DFT results

α-cristobalite SiO2(101) slab with 4.9 single Si–OH groups per square nanometer of surface, reaction O-Si(OEt)3* + NH2 → O-Si(OEt)2(OCHMe)* + NH3 (hydrogen abstraction by a radical; following O-H* + Si(OEt)4 → O-Si(OEt)3* + EtOH; the grafted Si is bonded to one O of the surface), 1.63 nm² cell / transition-state theory on HSE06-D3(BJ)//r2SCAN+rVV10 with a ωB97M-V cluster correction (remark: not checked against measurements; depends by tenths of an eV on whether the radical is hydrogen-bonded; depends on whether the radical takes a hydrogen bond) / log10 of the rate of crossing the barrier in s⁻¹ (from the gas at 1 Torr, per free site, 100 °C) -0.5 / log10 of the rate of crossing the barrier in s⁻¹ (from the gas at 1 Torr, per free site, 200 °C) 0.3 / log10 of the rate of crossing the barrier in s⁻¹ (from the gas at 1 Torr, per free site, 300 °C) 0.8 / log10 of the rate of crossing the barrier in s⁻¹ (from the gas at 1 Torr, per free site, 400 °C) 1.2 / log10 of the rate constant of crossing the barrier in s⁻¹ (from the adsorbed state, 100 °C) 6.1